Calculated properties

DFT (PBEsol) predicts that Cu2Na2SSe [No. 38] (remark: without LO-TO splitting) has a maximum zone-center phonon frequency (no LO-TO splitting) of 427 cm⁻¹.
r2SCAN+D3(BJ)-ATM gives CdCN2 [R-3m] (+1% biaxial strain in the (0001) plane) (remark: without LO-TO splitting) a maximum zone-center phonon frequency (no LO-TO splitting) of 2039 cm⁻¹.
DFT (PBEsol) predicts that AlAgSTe [No. 24] (remark: without LO-TO splitting) has a maximum zone-center phonon frequency (no LO-TO splitting) of 404 cm⁻¹.
r2SCAN+D3(BJ) gives CaClI [C2/m] (-1.5% uniaxial strain along [001]) (remark: without LO-TO splitting) a maximum zone-center phonon frequency (no LO-TO splitting) of 247 cm⁻¹.